DFT results

When the (010) surface of AgGe2As3 [Cc] (6.1 Å film) is calculated with DFT-PBEsol, the E_vac − EF is 4.85 eV.

We ran DFT-HSE06 on the PdMoTiHf (1 1 0) surface [P4mm, tetragonal] (film thickness 4.6 Å) (remark: doubtful) and found that its E_vac − EF is 4.13 eV.

We ran HSEsol on the BiSc6O12 (11-20) surface [R-3, rhombohedral] (film thickness 9.4 Å) and found that its E_vac − EF is 6.40 eV.

We ran WC on the AlZnCa4 (1 1 0) surface [P4/mmm, tetragonal] (film thickness 7.8 Å) and found that its E_vac − EF is 3.03 eV.

We ran r²SCAN+D3(BJ) on a nanosheet of Mo2TaS6 [Cm, monoclinic] (1L) and found that its E_vac − EF is 5.97 eV.

When the AlMo2Ti (1 1 0) surface [F-43m, cubic] (film thickness 11.0 Å) is calculated with vdW-DF-cx, the E_vac − EF is 4.27 eV.

We ran DFT-r2SCAN on the (100) surface of Au2Al [Pnma] (13.6 Å film) and found that its E_vac − EF is 4.65 eV.

When the Zn2MoHf2 (1 0 0) surface [Cmmm, orthorhombic] (film thickness 3.6 Å) is calculated with r²SCAN+SOC, the E_vac − EF is 3.53 eV.

We ran DFT-HSE06 on the TcCs2Br4I2 (1 0 0) surface [I4/mmm, tetragonal] (film thickness 7.8 Å) and found that its E_vac − EF is 5.80 eV.

When the Pt2PdSb2 (10-11) surface [R-3m, rhombohedral] (film thickness 10.3 Å) is calculated with DFT-r2SCAN, the E_vac − EF is 4.82 eV.

When a (10-10) film of Mn2Ge (about 14 Å thick) is calculated with HSEsol (remark: doubtful), the E_vac − EF is 4.22 eV.

When the Bi2ZnSr6 (10-10) surface [P-62m, hexagonal] (film thickness 22.9 Å) is calculated with DFT-HSE06, the E_vac − EF is 2.53 eV.